DFT results

Calculations on MoO2F* dissociation to MoOF* + O* at the (321) surface of molybdenum with rev-vdW-DF2 yield a length of the breaking Mo-O bond in the transition state of 2.93 angstrom, a TS imaginary mode frequency with a frozen slab (absolute value) of 199 1/cm, a net Bader charge of the adsorbate at the transition state of -1.86 e and a zero-point energy correction to the forward activation energy of -0.03 eV.